Relaxed structures from a DFT study of Ga on P's site at the B core of the 30° Shockley partial in BP (F-43m)

They can include metastable forms and reference structures, such as a clean host or a free molecule. Learned potentials proposed many of the starting structures, and made any amorphous part.

The defect in the perfect supercell (B288GaP287, net moment 2 μB), relaxed in r2SCAN:
576
Lattice="16.6672 -15.714 0 16.6672 15.714 0 0 0 12.8304" pbc="T T T"
P 16.668 -13.748 0
B 18.519 -13.095 0
P 12.963 -11.129 0
P 18.518 -11.131 0.001
B 14.815 -10.475 0
B 20.369 -10.477 0.001
P 9.259 -8.511 0
P 14.815 -8.511 0
P 20.369 -8.514 0.001
B 11.111 -7.857 0
B 16.667 -7.857 0
B 22.22 -7.86 0.001
P 11.112 -5.893 0
P 16.666 -5.893 0
P 22.214 -5.896 0.003
B 7.408 -5.239 0
B 12.963 -5.238 0
B 18.518 -5.238 0
B 24.059 -5.241 0.008
P 7.408 -3.275 0
P 12.964 -3.274 0
P 18.519 -3.274 0
P 29.634 -3.27 -0.001
B 3.706 -2.619 0.001
B 9.26 -2.621 0
B 14.816 -2.62 0
B 20.371 -2.619 0
B 25.925 -2.605 0.007
P 3.705 -0.655 0
P 9.26 -0.657 0
P 14.816 -0.656 0
P 20.371 -0.655 0
P 31.484 -0.652 0
P 25.927 -0.646 0.002
B 0.002 0.002 0
B 5.556 -0.001 0.001
B 11.112 -0.003 0.001
B 16.667 0 0
B 22.223 0 0
B 27.781 0.004 0
P 5.555 1.963 0
P 11.111 1.96 0.001
P 16.666 1.965 0
P 22.223 1.965 0
P 27.78 1.967 0
B 7.407 2.616 0.001
B 12.964 2.612 0.003
B 18.518 2.62 0
B 24.074 2.62 0
B 29.631 2.622 0
P 7.406 4.58 0
P 12.964 4.574 0.004
P 18.518 4.584 0
P 24.074 4.584 0
B 9.258 5.233 0.001
B 14.812 5.24 -0.001
B 20.37 5.238 0
B 25.926 5.239 0
P 9.257 7.198 0
P 20.37 7.203 0
B 16.665 7.859 -0.001
B 22.222 7.857 0
P 11.116 9.818 0.001
P 16.676 9.824 0.003
P 22.224 9.821 0
B 18.526 10.477 0.003
P 18.522 12.441 0.001
B 14.819 13.098 0
B 15.741 -13.094 1.604
P 15.741 -11.13 1.604
P 21.296 -11.132 1.604
B 12.037 -10.475 1.604
B 17.592 -10.476 1.604
P 12.037 -8.511 1.604
P 17.592 -8.512 1.604
P 23.147 -8.514 1.604
B 8.333 -7.857 1.604
B 13.889 -7.857 1.604
B 19.443 -7.858 1.604
P 8.334 -5.893 1.604
P 13.889 -5.893 1.604
P 19.441 -5.894 1.605
P 25.001 -5.897 1.603
B 10.186 -5.239 1.604
B 15.741 -5.238 1.604
B 21.291 -5.239 1.607
B 26.852 -5.238 1.614
P 4.631 -3.274 1.604
P 10.186 -3.275 1.604
P 15.741 -3.275 1.604
P 21.297 -3.275 1.604
P 26.857 -3.273 1.602
B 6.483 -2.62 1.604
B 12.038 -2.621 1.604
B 17.593 -2.619 1.604
B 23.149 -2.619 1.604
B 28.708 -2.617 1.603
P 0.927 -0.654 1.604
P 6.482 -0.656 1.604
P 12.038 -0.657 1.604
P 17.593 -0.654 1.604
P 23.15 -0.654 1.604
P 28.706 -0.652 1.604
B 2.779 0 1.604
B 8.334 -0.002 1.604
B 13.89 -0.003 1.605
B 19.445 0 1.604
B 25 0.005 1.606
B 30.558 0.002 1.604
P 2.778 1.964 1.604
P 8.333 1.962 1.604
P 13.89 1.961 1.606
P 19.445 1.965 1.604
P 25 1.968 1.605
P 30.557 1.966 1.604
B 4.629 2.618 1.604
B 10.185 2.616 1.604
B 15.74 2.62 1.604
B 21.296 2.619 1.604
B 26.853 2.621 1.604
P 10.185 4.58 1.604
P 15.74 4.585 1.603
P 21.296 4.584 1.604
P 26.852 4.585 1.604
B 6.48 5.236 1.604
B 12.037 5.235 1.604
B 17.592 5.239 1.604
B 23.148 5.239 1.604
P 12.036 7.201 1.602
P 17.591 7.203 1.603
P 23.148 7.203 1.604
B 8.332 7.853 1.604
B 13.887 7.859 1.602
B 19.444 7.857 1.604
P 13.89 9.823 1.601
P 19.448 9.822 1.605
B 15.743 10.478 1.603
B 21.3 10.476 1.605
P 15.743 12.442 1.603
B 17.595 13.096 1.604
P 16.667 -13.749 3.208
B 18.519 -13.095 3.208
P 12.963 -11.129 3.208
P 18.518 -11.131 3.208
B 14.815 -10.475 3.208
B 20.37 -10.477 3.208
P 9.259 -8.511 3.208
P 14.815 -8.511 3.208
P 20.369 -8.513 3.208
B 11.111 -7.857 3.208
B 16.666 -7.857 3.208
B 22.221 -7.859 3.208
P 11.112 -5.893 3.208
P 16.665 -5.893 3.208
P 22.221 -5.895 3.208
B 7.409 -5.239 3.208
B 12.963 -5.239 3.208
B 18.516 -5.238 3.208
B 24.073 -5.24 3.208
P 7.409 -3.274 3.208
P 12.964 -3.275 3.208
P 18.518 -3.274 3.208
P 24.078 -3.276 3.208
P 29.632 -3.272 3.207
B 3.705 -2.619 3.208
B 9.261 -2.62 3.208
B 14.816 -2.621 3.208
B 20.371 -2.619 3.208
B 25.928 -2.617 3.207
P 3.705 -0.655 3.208
P 9.26 -0.656 3.208
P 14.816 -0.657 3.208
P 20.371 -0.654 3.208
P 25.928 -0.652 3.207
P 31.484 -0.653 3.208
B 0.001 0.001 3.208
B 5.556 -0.001 3.208
B 11.112 -0.002 3.208
B 16.667 0 3.208
B 22.223 0.001 3.208
B 27.78 0.002 3.207
P 5.556 1.963 3.208
P 11.111 1.962 3.208
P 16.667 1.965 3.208
P 22.223 1.965 3.208
P 27.779 1.966 3.208
B 7.407 2.617 3.208
B 12.963 2.617 3.208
B 18.519 2.62 3.208
B 24.074 2.622 3.208
B 29.631 2.621 3.208
P 7.407 4.581 3.208
P 12.962 4.582 3.208
P 18.518 4.584 3.208
P 24.074 4.586 3.208
B 9.259 5.235 3.208
B 14.813 5.239 3.208
B 20.37 5.238 3.208
B 25.926 5.239 3.208
P 9.259 7.2 3.208
P 14.813 7.204 3.208
P 20.37 7.202 3.208
B 11.111 7.854 3.208
B 16.665 7.858 3.208
B 22.223 7.857 3.208
P 11.116 9.818 3.208
P 16.668 9.822 3.207
P 22.226 9.821 3.208
B 12.966 10.477 3.207
B 18.521 10.477 3.208
P 18.521 12.441 3.208
B 14.818 13.097 3.207
B 15.741 -13.094 4.811
P 15.741 -11.13 4.811
P 21.296 -11.132 4.811
B 12.037 -10.475 4.811
B 17.592 -10.476 4.811
P 12.037 -8.511 4.811
P 17.592 -8.512 4.811
P 23.147 -8.514 4.812
B 8.333 -7.857 4.811
B 13.889 -7.857 4.812
B 19.443 -7.858 4.811
P 8.334 -5.893 4.811
P 13.889 -5.893 4.812
P 19.441 -5.894 4.811
P 25.001 -5.897 4.813
B 10.186 -5.239 4.812
B 15.741 -5.238 4.812
B 21.292 -5.239 4.809
B 26.852 -5.237 4.801
P 4.632 -3.274 4.811
P 10.186 -3.275 4.811
P 15.741 -3.275 4.812
P 21.297 -3.275 4.811
P 26.857 -3.272 4.813
B 6.483 -2.62 4.811
B 12.038 -2.62 4.811
B 17.593 -2.619 4.812
B 23.149 -2.619 4.811
B 28.708 -2.616 4.811
P 0.927 -0.654 4.811
P 6.482 -0.656 4.811
P 12.038 -0.657 4.811
P 17.593 -0.654 4.812
P 23.15 -0.654 4.811
P 28.706 -0.652 4.811
B 2.779 0 4.811
B 8.334 -0.002 4.811
B 13.89 -0.003 4.811
B 19.445 0 4.812
B 25 0.005 4.809
B 30.558 0.002 4.811
P 2.778 1.964 4.811
P 8.334 1.962 4.811
P 13.89 1.961 4.81
P 19.445 1.965 4.812
P 25 1.968 4.81
P 30.557 1.966 4.811
B 4.629 2.618 4.811
B 10.185 2.616 4.811
B 15.74 2.62 4.812
B 21.297 2.619 4.812
B 26.853 2.621 4.811
P 10.185 4.581 4.812
P 15.74 4.585 4.812
P 21.296 4.584 4.811
P 26.852 4.585 4.811
B 6.48 5.236 4.812
B 12.037 5.235 4.812
B 17.592 5.239 4.811
B 23.148 5.239 4.812
P 12.036 7.201 4.814
P 17.591 7.203 4.812
P 23.148 7.203 4.811
B 8.332 7.853 4.812
B 13.887 7.859 4.814
B 19.444 7.857 4.811
P 13.89 9.823 4.814
P 19.449 9.822 4.81
B 15.743 10.478 4.812
B 21.3 10.476 4.81
P 15.743 12.442 4.811
B 17.595 13.096 4.811
P 16.668 -13.748 6.415
B 18.519 -13.095 6.415
P 12.963 -11.129 6.415
P 18.518 -11.131 6.415
B 14.815 -10.475 6.415
B 20.369 -10.477 6.415
P 9.259 -8.511 6.415
P 14.815 -8.511 6.415
P 20.369 -8.514 6.415
B 11.111 -7.857 6.415
B 16.667 -7.857 6.415
B 22.22 -7.86 6.415
P 11.112 -5.893 6.415
P 16.667 -5.893 6.415
P 22.214 -5.896 6.413
B 7.408 -5.239 6.415
B 12.963 -5.238 6.416
B 18.518 -5.238 6.415
B 24.06 -5.241 6.408
P 7.408 -3.275 6.415
P 12.964 -3.274 6.415
P 18.519 -3.274 6.415
P 24.077 -3.275 6.418
P 29.634 -3.27 6.415
B 3.706 -2.619 6.414
B 9.26 -2.621 6.415
B 14.816 -2.62 6.415
B 20.371 -2.619 6.415
B 25.925 -2.604 6.407
P 3.705 -0.655 6.415
P 9.26 -0.657 6.415
P 14.816 -0.656 6.415
P 20.371 -0.655 6.415
P 31.485 -0.652 6.415
P 25.927 -0.645 6.413
B 0.002 0.002 6.415
B 5.556 -0.001 6.415
B 11.112 -0.003 6.415
B 16.667 0 6.415
B 22.223 0 6.415
B 27.781 0.004 6.415
P 5.555 1.963 6.415
P 11.111 1.961 6.415
P 16.666 1.965 6.415
P 22.223 1.965 6.415
P 27.78 1.967 6.415
B 7.407 2.616 6.415
B 12.964 2.613 6.413
B 18.518 2.62 6.415
B 24.074 2.62 6.415
B 29.631 2.622 6.415
P 7.406 4.58 6.415
P 12.964 4.575 6.412
P 18.518 4.584 6.415
P 24.074 4.584 6.415
B 9.258 5.233 6.415
B 14.812 5.24 6.416
B 20.37 5.238 6.415
B 25.926 5.239 6.415
P 9.257 7.198 6.416
P 14.809 7.207 6.421
P 20.37 7.203 6.415
B 11.107 7.852 6.421
B 16.665 7.859 6.416
B 22.222 7.857 6.415
P 11.116 9.819 6.414
P 16.676 9.824 6.411
P 22.224 9.821 6.415
B 12.968 10.482 6.42
B 18.526 10.477 6.412
P 18.522 12.441 6.414
B 14.819 13.099 6.415
B 26.77 -5.181 7.891
B 15.743 -13.092 8.019
P 15.742 -11.129 8.019
P 21.295 -11.133 8.018
B 12.037 -10.475 8.019
B 17.593 -10.475 8.019
P 12.037 -8.511 8.019
P 17.593 -8.511 8.019
P 23.147 -8.516 8.019
B 8.333 -7.857 8.019
B 13.889 -7.857 8.019
B 19.445 -7.857 8.019
P 8.334 -5.893 8.019
P 13.889 -5.893 8.019
P 19.444 -5.893 8.02
P 24.994 -5.9 8.019
B 10.186 -5.239 8.019
B 15.741 -5.238 8.019
B 21.295 -5.239 8.019
P 4.63 -3.274 8.019
P 10.186 -3.275 8.019
P 15.742 -3.274 8.019
P 21.297 -3.274 8.019
P 26.858 -3.265 8.018
B 6.482 -2.621 8.019
B 12.038 -2.62 8.019
B 17.593 -2.619 8.019
B 23.149 -2.619 8.02
B 28.716 -2.615 8.02
P 0.929 -0.651 8.019
P 6.481 -0.657 8.019
P 12.038 -0.656 8.019
P 17.593 -0.655 8.019
P 23.15 -0.654 8.019
P 28.708 -0.652 8.019
B 2.78 0.001 8.018
B 8.333 -0.004 8.019
B 13.89 -0.002 8.019
B 19.445 0 8.019
B 25.001 0.002 8.019
B 30.561 0.006 8.019
P 2.778 1.965 8.019
P 8.331 1.959 8.019
P 13.889 1.962 8.019
P 19.445 1.965 8.019
P 25.001 1.966 8.019
P 30.558 1.968 8.018
B 4.629 2.617 8.019
B 10.184 2.613 8.018
B 15.74 2.619 8.019
B 21.297 2.619 8.019
B 26.853 2.62 8.019
P 10.181 4.576 8.02
P 15.739 4.584 8.02
P 21.296 4.584 8.019
P 26.853 4.584 8.019
B 6.478 5.232 8.019
B 12.038 5.224 8.011
B 17.591 5.239 8.019
B 23.148 5.239 8.019
P 12.027 7.189 8.026
P 17.591 7.203 8.02
P 23.148 7.203 8.019
B 8.333 7.846 8.021
B 13.878 7.865 8.027
B 19.444 7.857 8.019
P 13.902 9.836 8.025
P 19.447 9.822 8.018
B 15.756 10.48 8.009
B 21.298 10.476 8.019
P 15.747 12.447 8.019
B 17.598 13.099 8.017
B 16.677 -15.7 9.623
P 16.673 -13.742 9.623
B 18.522 -13.09 9.623
P 12.963 -11.129 9.623
P 18.52 -11.128 9.623
B 14.815 -10.475 9.623
B 20.371 -10.476 9.623
P 9.259 -8.511 9.623
P 14.815 -8.511 9.623
P 20.371 -8.512 9.623
B 11.111 -7.857 9.623
B 16.667 -7.857 9.623
B 22.223 -7.859 9.623
P 11.111 -5.893 9.623
P 16.666 -5.893 9.623
P 22.223 -5.894 9.623
B 7.408 -5.239 9.623
B 12.963 -5.238 9.623
B 18.518 -5.238 9.623
B 24.074 -5.237 9.623
P 7.408 -3.275 9.623
P 12.964 -3.274 9.623
P 18.519 -3.274 9.623
P 24.076 -3.274 9.623
P 29.668 -3.25 9.622
B 3.704 -2.62 9.623
B 9.26 -2.621 9.623
B 14.816 -2.62 9.623
B 20.371 -2.619 9.623
B 25.925 -2.618 9.623
P 3.703 -0.657 9.623
P 9.259 -0.657 9.623
P 14.816 -0.656 9.623
P 20.371 -0.655 9.623
P 25.928 -0.653 9.623
P 31.498 -0.635 9.623
B 5.553 -0.005 9.623
B 11.111 -0.002 9.623
B 16.667 0 9.623
B 22.223 0.001 9.623
B 27.781 0.001 9.623
P 5.551 1.956 9.623
P 11.111 1.962 9.623
P 16.666 1.965 9.623
P 22.223 1.965 9.623
P 27.78 1.966 9.623
B 7.399 2.605 9.623
B 12.963 2.616 9.623
B 18.518 2.62 9.623
B 24.074 2.62 9.623
B 29.631 2.621 9.623
P 7.395 4.563 9.623
P 12.961 4.581 9.623
P 18.518 4.584 9.623
P 24.074 4.584 9.623
B 9.233 5.208 9.623
B 14.812 5.24 9.623
B 20.37 5.238 9.623
B 25.926 5.239 9.623
P 9.248 7.161 9.623
P 14.811 7.205 9.623
P 20.37 7.203 9.623
B 11.071 7.726 9.624
B 16.665 7.859 9.623
B 22.222 7.857 9.623
Ga 11.179 9.78 9.621
P 16.669 9.823 9.623
P 22.224 9.821 9.623
B 18.521 10.476 9.623
B 13.073 10.555 9.622
P 18.52 12.441 9.623
B 14.835 13.13 9.623
B 15.743 -13.092 11.227
P 15.741 -11.129 11.227
P 21.295 -11.133 11.228
B 12.037 -10.475 11.227
B 17.593 -10.475 11.227
P 12.037 -8.511 11.227
P 17.593 -8.511 11.227
P 23.147 -8.516 11.227
B 8.333 -7.857 11.227
B 13.889 -7.857 11.227
B 19.445 -7.857 11.227
P 8.334 -5.893 11.227
P 13.889 -5.893 11.227
P 19.444 -5.893 11.227
P 24.993 -5.901 11.228
B 10.186 -5.239 11.227
B 15.741 -5.238 11.227
B 21.295 -5.239 11.227
P 4.63 -3.274 11.227
P 10.186 -3.275 11.227
P 15.741 -3.274 11.227
P 21.297 -3.274 11.227
P 26.859 -3.266 11.226
B 6.482 -2.621 11.227
B 12.038 -2.62 11.227
B 17.593 -2.619 11.227
B 23.149 -2.619 11.226
B 28.716 -2.616 11.225
P 0.929 -0.651 11.227
P 6.481 -0.657 11.227
P 12.038 -0.656 11.227
P 17.593 -0.655 11.227
P 23.15 -0.654 11.227
P 28.708 -0.652 11.226
B 2.78 0.001 11.227
B 8.333 -0.004 11.227
B 13.89 -0.002 11.227
B 19.445 0 11.227
B 25.001 0.002 11.226
B 30.561 0.006 11.226
P 2.778 1.965 11.227
P 8.331 1.959 11.227
P 13.889 1.962 11.227
P 19.445 1.965 11.227
P 25.001 1.966 11.226
P 30.558 1.968 11.227
B 4.629 2.617 11.227
B 10.184 2.613 11.228
B 15.74 2.619 11.227
B 21.297 2.619 11.227
B 26.853 2.62 11.226
P 10.181 4.576 11.227
P 15.739 4.584 11.226
P 21.296 4.584 11.227
P 26.853 4.584 11.226
B 6.478 5.232 11.227
B 12.039 5.223 11.236
B 17.591 5.239 11.227
B 23.148 5.239 11.226
P 12.028 7.188 11.221
P 17.591 7.203 11.226
P 23.148 7.203 11.227
B 8.333 7.845 11.226
B 13.878 7.865 11.218
B 19.444 7.857 11.227
P 13.901 9.836 11.219
P 19.447 9.822 11.227
B 15.756 10.48 11.236
B 21.298 10.476 11.227
P 15.747 12.447 11.226
B 17.598 13.098 11.228
B 26.769 -5.182 11.356
P 24.077 -3.275 12.828
P 14.809 7.207 12.825
B 11.107 7.851 12.826
B 12.967 10.481 12.824
